Pb2Ti3O8 (C2/m) by PBEsol => polycrystalline shear wave velocity 2.501 km/s, ΘD (elastic) 349.7 K
tetragonal Ba4Mg4PbGe3 (I4mm) by r2SCAN => polycrystalline shear wave velocity 2.196 km/s, ΘD (elastic) 232.2 K
Ni8CuAu2 (C2/m) by EAM (force field) => polycrystalline shear wave velocity 2.142 km/s, ΘD (elastic) 312.5 K
monoclinic SrAgAuSnS4 (C2) by PBEsol => polycrystalline shear wave velocity 1.313 km/s, ΘD (elastic) 153.3 K
monoclinic Sc5GeSeS4 (C2/m) by r2SCAN => polycrystalline shear wave velocity 3.880 km/s, ΘD (elastic) 468.4 K
trigonal Ba3FeTaNbO9 (P3m1) by SevenNet-l3i5 (machine-learned potential) => polycrystalline shear wave velocity 2.375 km/s, ΘD (elastic) 327.6 K
triclinic Hg2Zn3CdS2Se4 (P1) by r2SCAN => polycrystalline shear wave velocity 1.879 km/s, ΘD (elastic) 215.9 K
orthorhombic VMo3 (Immm) by PBEsol => polycrystalline shear wave velocity 3.451 km/s, ΘD (elastic) 469.1 K
monoclinic Y2ScAlO6 (P21/c) by PBEsol => polycrystalline shear wave velocity 4.402 km/s, ΘD (elastic) 654.7 K
orthorhombic Ta3WAl12 (Immm) by PET-OMAD-S (machine-learned potential) => polycrystalline shear wave velocity 3.363 km/s, ΘD (elastic) 447.1 K
Sc3RhGaAl2Sn2 (Amm2) by PBEsol => polycrystalline shear wave velocity 3.177 km/s, ΘD (elastic) 393.1 K
MgZnAg4Si2S8 (Amm2) by PET-MAD-S 1.6 (machine-learned potential) => polycrystalline shear wave velocity 2.155 km/s, ΘD (elastic) 261.0 K
rhombohedral Fe6ZrGe4 (R-3m) by PBEsol (remark: not the ground state) => polycrystalline shear wave velocity 2.934 km/s, ΘD (elastic) 418.3 K
RuIr3S8 (R-3) by MACE-MPA-0 (machine-learned potential) => polycrystalline shear wave velocity 3.888 km/s, ΘD (elastic) 515.0 K
rhombohedral ScV3O6 (R3) by PET-OMat-S (machine-learned potential) => polycrystalline shear wave velocity 3.864 km/s, ΘD (elastic) 580.7 K
monoclinic Rb2InGaAs2O (Cm) by PBEsol => polycrystalline shear wave velocity 2.006 km/s, ΘD (elastic) 224.6 K